cubic Rb2TcCl6 (rubidium hexachlorotechnetate(IV)) in Fm-3m | r²SCAN+rVV10 | compression modulus: 19 GPa